[r²SCAN with independent particles and G0W0's gap] KPSZn2 (I4mm), gap: G0W0, wavelength: 589, thickness: 500: spread in the absorption edge across light polarizations = 0.40 eV, optical absorption coefficient α at 589 nm = 0.00 per μm, theoretical maximum solar cell efficiency for a film 500 nm thick = 2.4 %, electronic contribution to the relative permittivity at the independent-particle level = 5.59, Abbe no. = 14.3
[DFT (PBE)] KSe2Tl (I4/mcm): ΔE_f = -0.65 eV/atom
[r²SCAN+U] CoFe2O6Ti (R3): theoretical density = 5.09 g/cc, E_compound − E_competing phases = 37 meV atom⁻¹
[HSE06 hybrid DFT] RbKPb2S3 (Cc): calculated smallest valence-to-conduction band separation at the same k-point = 2.66 eV
[r²SCAN+rVV10] Cu3LiSe3 (Pmmn): ΔE_f = -0.40 eV/atom
[r2SCAN meta-GGA] HgLaMg2 (Fm-3m): bulk modulus = 48 GPa
[HSE06 hybrid DFT] CuLu2O6Ru (P2_1/c): calculated smallest valence-to-conduction band separation at the same k-point = 2.22 eV, theoretical density = 9.01 g/cc
[DFT (PBE)] tin monoxide (Pca2_1): ΔE_f = -1.25 eV/atom [experiment: SnO (romarchite, P4/nmm): formation enthalpy = -285.8 kJ/mol, or -1.481 eV/atom]
[HSE06 hybrid DFT] BaF6Li2Pb (Fm-3m): net magnetic moment μ = 0.00 μ_B/atom
[r2SCAN meta-GGA] NaScSe4Sr2 (Cmmm): net magnetic moment μ = 0.00 μ_B/atom
[HSE06 hybrid DFT] SrHfF6 (Fm-3m): calculated smallest valence-to-conduction band separation at the same k-point = 9.28 eV
[HSE06 hybrid DFT] Cs2BaSrBi2 (P21/m): calculated energy gap = 1.46 eV
[HSE06 hybrid DFT] LuRbSe2 (P6_3/mmc): calculated smallest valence-to-conduction band separation at the same k-point = 3.61 eV
[r²SCAN+U] Ca2Mn3O8 (C2/m): volume expansion upon Li insertion = 5.0 %, average open-circuit voltage (OCV) for Li insertion = 2.45 V, avg. E_bind of interstitial Li = 2.45 eV/atom, energy of the Li-filled structure relative to competing phases = 11 meV atom⁻¹, mean potential for lithium intercalation = 2.45 V
[r2SCAN meta-GGA] NiSi3Y3 (Imm2): highest magnetic moment on any atom = 0.11 μB, J_s = 0.06 T, absolute value of the spin polarization at E_F = 20 %, energy gain of the FM state over the most stable alternative spin configuration = 8 meV per magnetic atom
[r2SCAN meta-GGA] low-temperature Ni3Sn2: theoretical density = 9.25 g/cc, E_compound − E_competing phases = -28 meV atom⁻¹, atomisation energy per atom = 4.31 eV/atom, DOS at E_F = 0.58 per eV per atom
[r²SCAN+rVV10] K4W2O6S2·3H2O (C2/c): V/N = 15.9 Å³/atom
[r²SCANh] Bi2MgO6 (P42/mnm): calculated smallest valence-to-conduction band separation at the same k-point = 0.97 eV, theoretical density = 7.93 g/cc, E_compound − E_competing phases = 20 meV atom⁻¹ [experiment: band gap = 1.8 eV (approximate, n-type conducting)]
[PBEsol+U+V] CuMnF4 (I4/mcm), element: Mn: average linear-response Hubbard U = 5.98 eV, mean extended Hubbard parameter V for metal–ligand pairs (linear response) = 0.88 eV, d-orbital contribution to the valence band maximum from PBEsol+U+V = 46 %
[r²SCANh] RaTiO3 (R3m): net magnetic moment μ = 0.00 μ_B/atom
[r2SCAN meta-GGA] Pt5Sn5Th3Zr2 (R3m): net magnetic moment μ = 0.00 μ_B/atom
[r²SCAN+rVV10] Ba2I6Sr (P-62m): ΔE_f = -2.05 eV/atom
[r2SCAN meta-GGA] lithium hexafluoroaluminate (C2/m): net magnetic moment μ = 0.00 μ_B/atom
[r²SCAN+U] Ba2BiNiO6 (R-3m): theoretical density = 7.14 g/cc, E_compound − E_competing phases = 42 meV atom⁻¹
[HSE06 hybrid DFT] thallium(I) iodate (R3m): calculated smallest valence-to-conduction band separation at the same k-point = 3.67 eV
[r2SCAN meta-GGA] UO3 (P212121): theoretical density = 8.80 g/cc, E_compound − E_competing phases = -69 meV atom⁻¹, atomisation energy per atom = 6.71 eV/atom [experiment: density = 8.85 g/cm³ (η, X-ray)]
[r2SCAN meta-GGA] Ir2Li3Si6 (P3m1): theoretical density = 5.68 g/cc, E_compound − E_competing phases = 119 meV atom⁻¹, atomisation energy per atom = 4.65 eV/atom, DOS at E_F = 0.33 per eV per atom
[HSEsol] K2LiP2Y (Ibam): ΔE_f = -0.86 eV/atom
[r²SCAN+rVV10] FGaO4S (Cm) (remark: without LO-TO splitting): ω_max(Γ) = 1164 cm-1
[HSE06 hybrid DFT] antimony selenoiodide (Pnma): calculated smallest valence-to-conduction band separation at the same k-point = 2.05 eV
[r2SCAN meta-GGA] HfLi2Mg2O5 (C2/m): theoretical density = 5.48 g/cc, atomisation energy per atom = 5.67 eV/atom
[DFT (PBE)] B6CaMo2 (R-3m): V/N = 9.9 Å³/atom